First-principles data

When a 2D form of NpO5Se in P21/m (1 layer) is calculated with rVV10 (remark: doubtful), the cleavage energy is 0.44 J m-2.